Computed values

r²SCAN+U gives ZrCuKF₇ (Cmcm, no. 63) an electrons per atom (filled shells, F 2p) of 5.6 and a band centre from the valence band top (filled shells, F 2p) of -2.62 eV.